Computed values

Calculations on hexagonal VHoB4 (space group P6/mmm) with PBE yield a density of 7.46 g/cm³, an energy above competing phases of 30 meV/atom and a states at Fermi level of 0.22 per eV per atom.
With r2SCAN, we obtain for Pt6Be2Al7 (space group R-3) a density of 10.08 g/cm³, an energy above competing phases of 38 meV/atom, a cohesive energy of 5.42 eV/atom and a states at Fermi level of 0.24 per eV per atom.
Calculations on NbSiSe4Br4 (space group P-1) with r2SCAN yield a density of 3.79 g/cm³, an energy above competing phases of 28 meV/atom and a cohesive energy of 3.41 eV/atom.
Calculations on orthorhombic Ir4GdB (space group Cmmm) with r2SCAN yield a density of 16.95 g/cm³, an energy above competing phases of 15 meV/atom, a cohesive energy of 7.03 eV/atom and a states at Fermi level of 0.64 per eV per atom.
Calculations on orthorhombic GdCs5S4 (space group P21212) with PBE yield a density of 3.46 g/cm³, an energy above competing phases of 31 meV/atom and a cohesive energy of 3.27 eV/atom.
Calculations on cubic HgMg3Li4As4 (space group P-43m) with r2SCAN yield a density of 4.19 g/cm³, an energy above competing phases of 7 meV/atom and a cohesive energy of 2.71 eV/atom.
Calculations on orthorhombic TaOCl2 (space group Pmmn) with r²SCAN+rVV10 yield a density of 5.59 g/cm³, an energy above competing phases of -10 meV/atom and a cohesive energy of 5.61 eV/atom.
Calculations on tetragonal Ga5RhU (space group P4/mmm) with PBE yield a density of 9.03 g/cm³, an energy above competing phases of -22 meV/atom, a cohesive energy of 4.03 eV/atom and a states at Fermi level of 0.51 per eV per atom.
Calculations on cubic RbCl3 (space group Pm-3n) with r2SCAN yield a density of 3.17 g/cm³, an energy above competing phases of 337 meV/atom, a cohesive energy of 2.04 eV/atom and a states at Fermi level of 0.43 per eV per atom.
With r2SCAN, we obtain for LiVF3 (space group I4122) a density of 2.32 g/cm³, an energy above competing phases of 197 meV/atom and a cohesive energy of 4.67 eV/atom.
Measurements on Ag2Te (P21/c) find a density of 8.32 g/cm³ and a cohesive energy of 2.82 eV per atom (heats of formation). With PBE, we obtain for monoclinic Ag2Te (space group P21/c) a density of 7.29 g/cm³, an energy above competing phases of 14 meV/atom, a cohesive energy of 2.53 eV/atom and a states at Fermi level of 0.02 per eV per atom.
With r2SCAN, we obtain for tetragonal MoPbTeO6 (space group P-421m) a density of 6.24 g/cm³, an energy above competing phases of 94 meV/atom and a cohesive energy of 4.65 eV/atom.
When Sr2SiO4 (orthorhombic, Pnma) is measured, the density is 4.506 g/cm³. With r2SCAN, we obtain for tetragonal Sr2SiO4 (space group I4/mmm) a density of 5.28 g/cm³, an energy above competing phases of 232 meV/atom and a cohesive energy of 5.87 eV/atom.
Calculations on Li3Mn2Cu2P3 (space group I4mm) with r2SCAN yield a density of 4.14 g/cm³, an energy above competing phases of 76 meV/atom and a cohesive energy of 3.45 eV/atom.
In experiments on SiB6 (orthorhombic, Pnnm), the density is 2.43 g/cm³ (300 K, pycnometric). With PBE, we obtain for rhombohedral SiB6 (space group R-3m) a density of 2.37 g/cm³, an energy above competing phases of 78 meV/atom, a cohesive energy of 5.95 eV/atom and a states at Fermi level of 0.51 per eV per atom.
Calculations on rhombohedral Al2CuZr (space group R-3m) with r2SCAN yield a density of 5.41 g/cm³, an energy above competing phases of -13 meV/atom, a cohesive energy of 4.71 eV/atom and a states at Fermi level of 0.25 per eV per atom.
With r2SCAN, we obtain for monoclinic Ba2TaO6B (space group P21/m) a density of 5.96 g/cm³ and a cohesive energy of 6.63 eV/atom.
In experiments on BiAsO4 (rooseveltite, monazite type, P21/c), the density is 6.86 g/cm³. Calculations on tetragonal BiAsO4 (space group I41/amd) with r²SCAN+rVV10 yield a density of 6.83 g/cm³, an energy above competing phases of 35 meV/atom and a cohesive energy of 4.30 eV/atom.
With r²SCAN+U, we obtain for triclinic NiAg2F8 (space group P-1) a density of 4.79 g/cm³ and an energy above competing phases of -2 meV/atom.
Calculations on rhombohedral Be3LiO3F (space group R-3m) with r2SCAN yield a density of 2.95 g/cm³, an energy above competing phases of 48 meV/atom and a cohesive energy of 5.78 eV/atom.
With r²SCAN+rVV10, we obtain for Ba4SbI5 (space group Immm) a density of 4.52 g/cm³ and a cohesive energy of 3.74 eV/atom.
With r²SCAN+rVV10, we obtain for monoclinic NbBaNa3O5 (space group C2/m) a density of 4.27 g/cm³, an energy above competing phases of 0 meV/atom and a cohesive energy of 5.21 eV/atom.
In experiments on TiO2 (Pnma), the density is 3.87 g/cm³ (TiO2-R (ramsdellite)). In experiments on TiO2 (phase not stated), the cohesive energy is 6.45 eV per atom (heats of formation). With r2SCAN, we obtain for ramsdellite-type TiO2 a density of 3.90 g/cm³, an energy above competing phases of 57 meV/atom and a cohesive energy of 6.72 eV/atom.
Calculations on orthorhombic ZrLi2Br6 (space group Fddd) with r2SCAN yield a density of 3.81 g/cm³, an energy above competing phases of 5 meV/atom and a cohesive energy of 3.55 eV/atom.
Calculations on orthorhombic CsK3O5N2 (space group Immm) with r2SCAN yield a density of 2.58 g/cm³, an energy above competing phases of 66 meV/atom, a cohesive energy of 3.46 eV/atom and a states at Fermi level of 0.30 per eV per atom.
With r2SCAN, we obtain for LiMn2TeO6 (space group Pnn2) a density of 5.13 g/cm³, an energy above competing phases of 85 meV/atom and a cohesive energy of 4.48 eV/atom.
In the lab, Al2ZnTe4 (phase not stated) shows a density of 4.95 g/cm³ (defect chalcopyrite structure uncertain). With r2SCAN, we obtain for orthorhombic Al2ZnTe4 (space group C2221) a density of 4.64 g/cm³, an energy above competing phases of 54 meV/atom and a cohesive energy of 3.06 eV/atom.
Calculations on cubic V4NbTi (space group F-43m) with PBE yield a density of 6.34 g/cm³, an energy above competing phases of 42 meV/atom, a cohesive energy of 5.62 eV/atom and a states at Fermi level of 2.29 per eV per atom.
Calculations on cubic SnCsBr3 (space group Pm-3m) with r2SCAN yield a density of 4.12 g/cm³.
Calculations on monoclinic TaMnO3F (space group Pc) with r²SCAN+U yield a density of 6.92 g/cm³ and an energy above competing phases of 27 meV/atom.
Calculations on cubic MoNaF6 (space group Fm-3m) with r2SCAN yield a density of 2.69 g/cm³, an energy above competing phases of -35 meV/atom and a cohesive energy of 4.34 eV/atom.
When CsMnCl3 (CsMnCl3 I (rhombohedral, 9-layer), R-3m) is measured, the density is 3.49 g/cm³ (X-ray density). Calculations on CsMnCl3 (space group P63/mmc) with r²SCAN+U yield a density of 3.35 g/cm³ and an energy above competing phases of -26 meV/atom.